Calculated properties

Crystal, Symmetry, Theory, Remark, Energy of mixing from SrF2 and HgF2 in the Fm-3m structure [meV/atom]
SrHgF4, P4/mmm, HSE, doubtful: it includes the strain energy of another functional's geometry, 7.714
SrHg₃F₈, Pm3̄m, r²SCAN, doubtful: the cell and its end members may not have kept one structure, 6.516